optB88-vdW//rev-vdW-DF2 predicts that CH<sub>3</sub>NCH<sub>2</sub>CHN(CH<sub>2</sub>)CH<sub>3</sub> adsorbed on NiSi(111) exposing both Ni and Si atoms (remark: the same calculation in rev-vdW-DF2 missed its lab check) has a formation energy w.r.t. CH<sub>4</sub>(g) + NH<sub>3</sub>(g) + H<sub>2</sub>(g) of 3.55 eV. r2SCAN ΔSCF predicts that the vacancy–Si complex (Vac<sub>N</sub>–Si<sub>B</sub>) in c-BN (charge +2, atom: B with 3 N at 1.49 to 1.50 Å, 1.8 Å from the defect) (remark: such values missed their lab check, which had only other elements) has a B 1s core-level shift relative to the perfect crystal of 1.38 eV, an initial-state contribution to the B 1s core-level shift relative to the perfect crystal of 1.95 eV and a final-state contribution to the B 1s core-level shift relative to the perfect crystal of -0.57 eV. r2SCAN+rVV10//rev-vdW-DF2 predicts that the reaction Zn(dmap)* → Zn* + dmap* on Ni(111) (dmap: 1-dimethylamino-2-propoxide) (remark: the same calculation in rev-vdW-DF2 missed its lab check) has an energy barrier for the surface reaction from the adsorbed initial state of 0.70 eV. HSE06 + Boltzmann transport with a constant mean free path gives tetragonal LuPd<sub>2</sub>Si<sub>2</sub> in I4/mmm (at the r2SCAN equilibrium geometry) (remark: not checked against measurements) an orbital magnetoresistance with the field perpendicular to the current (three-axis average, field × mean free path = 100 T nm) of 0.69 %, an orbital magnetoresistance with the field perpendicular to the current (three-axis average, field × mean free path = 1000 T nm) of 25 %, an orbital contribution to the longitudinal magnetoresistance at Bλ = 100 T nm, averaged over x, y and z of 0.34 % and an orbital contribution to the longitudinal magnetoresistance at Bλ = 1000 T nm, averaged over x, y and z of 13 %. rev-vdW-DF2//r2SCAN+rVV10 gives the reaction AlCl3* → Al vacancy + AlCl3(g) at a top Al atom (originally bonded to 5 F) on a-AlF<sub>3</sub> (1.39 nm^2 surface supercell) (remark: not checked against measurements; a state may be metastable; one site of one small amorphous model) an E<sub>des</sub>(etch product) of 2.79 eV. scalar-relativistic ωB97M-V predicts that a neutral P atom interacting with a neutral Tl atom in vacuum (lowest electronic state obtained, classical binary collision, repulsive part of the potential only, energy in the centre-of-mass frame) (remark: not checked against measurements) has a momentum-transfer cross section at 100 eV of 4.21 Å², a momentum-transfer cross section at 300 eV of 2.63 Å², a momentum-transfer cross section at 1000 eV of 1.42 Å² and a momentum-transfer cross section at 3000 eV of 0.717 Å². rev-vdW-DF2//r2SCAN+rVV10 predicts that the reaction Cl* + BuSH → SBu* + HCl (BuSH = butanethiol) on m-HfO<sub>2</sub>(-111) with surface chlorine in both bridging (6.9 nm⁻²) and terminal (2.3 nm⁻²) positions (simulation cell cross-section 1.31 nm²) (remark: not checked against measurements; includes the strain of a crowded layer) has an energy of the adsorbed products relative to the separated reactants of 0.12 eV, a reaction energy from the separated reactants to the separated products of 0.46 eV and a by-product desorption energy of 0.34 eV. GGA-PBEsol predicts that polar orthorhombic Hf<sub>0.5</sub>Zr<sub>0.5</sub>O<sub>2</sub> (space group 29) with a cation-site Ti fraction of 12.5% (stress-free, single Hf<sub>14</sub>Zr<sub>14</sub>Ti<sub>4</sub>O<sub>64</sub> special quasirandom structure, collective polarization reversal through the Pbcm intermediate with oxygen crossing the cation planes) (remark: not checked against measurements) has a ferroelectric switching barrier of 119.4 meV per formula unit, an energy difference between the reversed and initial states at fixed dopant positions of 0.5 meV per formula unit and a c-axis spontaneous polarization, half the polarization change on switching of 69.0 μC cm⁻². r²SCAN gives the N_O defect in amorphous InGaZnO<sub>4</sub> with a low mass density of 4.75 g cm⁻³ (nearest neighbors of the original O atom: Ga (1.88 Å), Zn (2.01 Å), In (2.26 Å), In (2.45 Å)) (remark: a learned potential made the glass; not checked against measurements, and a related check on crystals missed; the RPA puts such levels lower in energy; one site in one model) a (1+/1-) charge transition level below the CBM of 0.64 eV. transition-state theory on RPBE//r2SCAN+rVV10 gives the etch step (*Ge)2GeF2 + HF(g) → (*Ge)GeF3 + *GeH (HF breaking the Ge-Ge back bond; once the site has reacted with 1 F2) on fluorine-passivated Ge(100)-2×1 surface with one fluorine atom on each dimer atom (supercell cross-section 1.28 nm²) (remark: r2SCAN+rVV10 missed its lab check on barriers) a base-10 logarithm of the reaction rate in s⁻¹ per unoccupied site, starting from the gaseous reactant at 1 Torr and 25 °C of -18.4, a base-10 logarithm of the reaction rate in s⁻¹ per unoccupied site, starting from the gaseous reactant at 1 Torr and 250 °C of -9.0 and a base-10 logarithm of the reaction rate in s⁻¹ per unoccupied site, starting from the gaseous reactant at 1 Torr and 600 °C of -3.9. DD-r2SCAN gives interstitial Li in wurtzite GaN in P63mc (in its lowest form at each charge) (remark: not checked against measurements) a relaxation volume for q = +1, E<sub>F</sub> at the VBM of 4.8 Å^3, a relaxation volume of the defect with charge +1, electron chemical potential at the CBM of 10.9 Å^3, a strain derivative of the defect formation energy, dE_f/dε, for biaxial tension in the (001) plane, q = +1, E<sub>F</sub> at the VBM of -129 meV/% and a dE^f/dε under [100] uniaxial tension, charge state +1, E<sub>F</sub> = E<sub>V</sub> of -43 meV/%. RPBE//rev-vdW-DF2 gives the surface reaction MoF<sub>6</sub>_ads → MoF<sub>5</sub>_ads + F_ads on single-crystal Mo(110) (remark: the saddle is mainly another motion than the bond's breaking) an apparent activation energy relative to the gas-phase reactant of -1.16 eV.